| Crystal | Space group | System | Functional | Remark | Result |
|---|---|---|---|---|---|
| SiC | F-43m | interstitial Al at the core of the 90° Shockley partial dislocation with Si core atoms, Burgers vector 1/6⟨112⟩, line along ⟨110⟩, glide plane (111), core structure: glide set, with the double-period reconstruction, one defect per 12.3 Å of line | HSE06 on r²SCAN geometries | the same calculation in r2SCAN missed its lab check in Si | binding energy to the dislocation (positive if they attract, Fermi level 0.64 eV above the valence band) 0.89 eV; binding energy to the dislocation (positive if they attract, Fermi level 2.23 eV above the valence band) 3.13 eV |
| GaAs | F-43m | Ni interstitial at the Ga core of the vacancy-type Frank partial, Burgers vector 1/3⟨111⟩, line along ⟨110⟩, fault plane (111), lowest core structure found, one defect per 16.0 Å of line | DFT-r2SCAN | this method missed its lab check in Si | binding energy to the dislocation (positive if they attract, charge 0) 0.95 eV |